DFT results

Bi20Se3 (space group P-3m1, no. 164) by r2SCAN+D4 -> enthalpy of formation -0.08 eV/atom
Hf23PaScSi7O64 (space group P-42m, no. 111) by r2SCAN -> enthalpy of formation -3.60 eV/atom
Rh (space group P-62m, no. 189) by r2SCAN -> enthalpy of formation 0.08 eV/atom
Ni3Cd2Sn (space group Fmm2) by r2SCAN -> enthalpy of formation -0.03 eV/atom
AlGaTbNdO6 (space group P21, no. 4) by HSE06 -> enthalpy of formation -3.10 eV/atom
BaSi6ON8 (space group Imm2) by r2SCAN -> enthalpy of formation -1.54 eV/atom
karrooite (Ti2MgO5) by r2SCAN+U -> enthalpy of formation -3.27 eV/atom [lab value: formation enthalpy = -2509.3 kJ/mol, or -3.251 eV/atom (298 K, solution calorimetry)]
In2MgSiAs4 (space group I-42m, no. 121) by r2SCAN -> enthalpy of formation -0.40 eV/atom